Simulation summary

Li2ReCl6 (No. 58)
functional: r²SCAN shifted to the HSE06 gap
refractive index at 589 nm (along a): 1.96
refractive index at 589 nm (along b): 1.99
refractive index at 589 nm (along c): 1.96

AgSeO4 (No. 15)
functional: r²SCAN shifted to the HSE06 gap
refractive index at 589 nm (along b): 1.89
refractive index at 589 nm (at 34° from a): 2.10
refractive index at 589 nm (at 28° from c): 2.20

ordered KCd0.5Zn0.5Cl3 (No. 148)
functional: r²SCAN+rVV10 shifted to the HSE06 gap
refractive index at 589 nm (across c): 1.82
refractive index at 589 nm (along c): 1.81

Cs2TeOF4 (No. 63)
functional: r²SCAN shifted to the HSE06 gap
refractive index at 589 nm (along a): 1.63
refractive index at 589 nm (along b): 1.61
refractive index at 589 nm (along c): 1.62

C6H14N4O4S (C2/c)
functional: r²SCAN+rVV10 shifted to the HSE06 gap
refractive index at 589 nm (at 8° from c): 1.59
refractive index at 589 nm (along b): 1.63
refractive index at 589 nm (nearly perpendicular to the bc plane): 1.69

marcasite-type OsSb2
functional: r²SCAN shifted to the HSE06 gap
refractive index at 589 nm (along a): 4.82
refractive index at 589 nm (along b): 4.25
refractive index at 589 nm (along c): 4.29

RbK2AgO (No. 123)
functional: r²SCAN+rVV10 shifted to the HSE06 gap
refractive index at 589 nm (across c): 2.31
refractive index at 589 nm (along c): 2.34

LiGdPo2 (No. 166)
functional: r²SCAN+rVV10 shifted to the HSE06 gap
refractive index at 589 nm (across c): 3.94
refractive index at 589 nm (along c): 3.49

NaBaCrF6 (P312)
functional: r²SCAN+U shifted to the HSE06 gap
refractive index at 589 nm (across c): 1.45
refractive index at 589 nm (along c): 1.46

Ba2ZnSbO6 (R-3m)
functional: r²SCAN shifted to the HSE06 gap
refractive index at 589 nm (across c): 1.90
refractive index at 589 nm (along c): 1.51

PdIr2O6 (No. 150)
functional: r²SCAN shifted to the HSE06 gap
refractive index at 589 nm (across c): 3.90
refractive index at 589 nm (along c): 3.63

Cs2CeI2Br4 (No. 139)
functional: r²SCAN shifted to the HSE06 gap + spin-orbit coupling
refractive index at 589 nm (across c): 2.08
refractive index at 589 nm (along c): 2.30

La12Cu6O25 (No. 5)
functional: r²SCAN shifted to the HSE06 gap
refractive index at 589 nm (at 44° from a): 2.61
refractive index at 589 nm (at 25° from c): 2.86
refractive index at 589 nm (along b): 2.33

TlZnPO4 (No. 4)
functional: r²SCAN shifted to the HSE06 gap
refractive index at 589 nm (along b): 1.83
refractive index at 589 nm (nearly perpendicular to the bc plane): 1.84
refractive index at 589 nm (at 3° from c): 1.84

C12H14N2O2S4 (P21/c)
functional: r²SCAN+rVV10 shifted to the HSE06 gap
refractive index at 589 nm (along b): 1.82
refractive index at 589 nm (at 29° from a): 1.89
refractive index at 589 nm (at 41° from c): 4.30

Si2NCl5 (No. 14)
functional: r²SCAN+rVV10 shifted to the HSE06 gap
refractive index at 589 nm (at 42° from c): 1.62
refractive index at 589 nm (along b): 1.69
refractive index at 589 nm (at 21° from a): 1.70

Y2O2(CO3) (No. 15)
functional: r²SCAN shifted to the HSE06 gap
refractive index at 589 nm (at 3° from a): 1.84
refractive index at 589 nm (along b): 1.84
refractive index at 589 nm (nearly perpendicular to the ab plane): 1.88

NaLiWF6 (No. 15)
functional: r²SCAN+U shifted to the HSE06 gap
refractive index at 589 nm (at 24° from c): 1.51
refractive index at 589 nm (at 25° from a): 1.54
refractive index at 589 nm (nearly perpendicular to the ac plane): 1.54

Cs2ZnSe2 (No. 72)
functional: r²SCAN+rVV10 shifted to the HSE06 gap
refractive index at 589 nm (along a): 2.15
refractive index at 589 nm (along b): 2.15
refractive index at 589 nm (along c): 2.25

Ca2La3Sb3O14 (No. 166)
functional: r²SCAN shifted to the HSE06 gap
refractive index at 589 nm (across c): 1.97
refractive index at 589 nm (along c): 1.95

Cs2SrP4O12 (No. 82)
functional: r²SCAN shifted to the HSE06 gap
refractive index at 589 nm (across c): 1.56
refractive index at 589 nm (along c): 1.58

Rb4OsO4 (No. 12)
functional: r²SCAN shifted to the HSE06 gap
refractive index at 589 nm (at 25° from a): 1.81
refractive index at 589 nm (at 17° from b): 2.01
refractive index at 589 nm (at 46° from c): 2.02

LiYPaS4 (No. 74)
functional: r²SCAN+rVV10 shifted to the HSE06 gap
refractive index at 589 nm (along a): 2.10
refractive index at 589 nm (along b): 2.47
refractive index at 589 nm (along c): 2.37

ZnNiFe4O8 (R3m)
functional: r²SCAN+U shifted to the HSE06 gap
refractive index at 589 nm (across c): 2.31
refractive index at 589 nm (along c): 2.24